DFT results

BeCd$_4$S$_5$ (space group I$\bar{4}$) / MACE-MPA-0 (machine-learned potential) / mean atomic volume: 23 Å3/atom
scheelite ZrGeO$_4$ / DD-PBE0 / calculated electronic band gap: 6.0 eV